First-principles data

1. Si-for-Se substitution in a freestanding monolayer of InSe: r2SCAN+rVV10 (remark: not checked against measurements) formation energy when neutral (from diamond-structure Si and solid Se) 3.30 eV
2. reaction HCl* → Cl* + H* on Si-terminated C54-TiSi2(111) precovered with 7.3 Cl per nm², periodic surface cell of 1.36 square nanometres: harmonic transition-state theory on optB88-vdW//rev-vdW-DF2 (remark: the same calculation in rev-vdW-DF2 missed its lab check on clean surfaces' barriers; the layer has a lower arrangement that the search missed; the surface itself rearranges; counts from the reactant's rearranged layer; the top may be too high, as its layer is in a higher form than the reactant's; may include a further rebuilding of the surface) log10 of the reactive sticking probability at 300 °C, assuming no blocking by the layer -2.7
3. gas-phase reaction CH2CCHC(CH2)OH → CH2CCHC(CH2)O + H: r2SCAN-D4//PBE0-D3(BJ) (remark: not checked against measurements) enthalpy of reaction at 298 K 330.8 kJ mol⁻¹
4. Hf₀.₅Zr₀.₅O₂ (polar orthorhombic Pca2₁) doped with Y on 6.25% of the cation sublattice and charge-balanced by vacancies on 1.56% of O sites, lattice-matched to the polar phase's (111) plane under -2% biaxial strain, own minimum-energy orientation, cation disorder from a single Hf₁₅Zr₁₅Y₂O₆₃ SQS: DFT-LDA (remark: not checked against measurements) pseudocubic lattice parameter, shortest axis 4.989 Å, intermediate pseudocubic lattice parameter 5.015 Å, pseudocubic long-axis length 5.157 Å
5. polar orthorhombic zirconia, point defect Ge(Zr): HSE (remark: the host's gap may be too narrow) transition level ε(0/2−) measured from the VBM 3.85 eV, transition level ε(0/2−) measured down from the CBM 1.68 eV
6. splitting of the silicon model compound Si(SiH₃)₂(OH)-SiH₃ at the Si-Si bond by the OH⁻ anion in water, explicit solvation by 3 further H2O, 1 mol dm⁻³ etchant, by an associative mechanism: ωB97M-V/SMD//B3LYP-D4 (remark: this method missed its lab check) free energy of the pre-reaction complex with respect to the isolated reactants at 25 °C -15.3 kJ mol⁻¹, Gibbs free energy difference ΔG at 25 °C of transition state 1 (Si-O formation accompanied by H transfer) with respect to the sum of the isolated reactants 33.7 kJ mol⁻¹, free energy of intermediate 1 (adduct) at 25 °C with respect to the separated reactants 9.5 kJ mol⁻¹, G(TS2) − G(separated reactants) for the Si–Si bond-breaking step at 25 °C 24.7 kJ mol⁻¹, Gibbs free energy of the second intermediate (bond cleaved, new group on the central atom) relative to the separated reactants at 25 °C 2.1 kJ mol⁻¹, relative Gibbs energy of the third transition state (hydrogen transfer, 25 °C, separated reactants = 0) 3.6 kJ mol⁻¹
7. clean In₂O₃(111) slab with the bixbyite structure, top In atom (originally bonded to 5 O) carrying 2 Me2amd (the surface has 2 H on its O atoms; Me2amd = N,N'-dimethylacetamidinate), in-plane supercell area: 1.78 nm2: r2SCAN+rVV10 (remark: a state may be metastable) Bader atomic charge of In 1.92 e, overall QTAIM (Bader) charge of the ligands -1.18 e, Δz(In), outward positive 0.91 Å, shortest bond distance from the In atom to the surface 2.14 Å, number of bonds still linking the In atom to the surface 3
8. wurtzite GaN in P63mc, Sb on N's site, net spin 1 μB at charge +3 and 2 μB at charge +2: DD-r2SCAN (remark: the spin is unsure; such values missed their lab check) vertical emission energy for radiative electron capture at charge state +3 1.34 eV, E_abs for hole photoemission to the valence band from q = +3 (vertical) 2.35 eV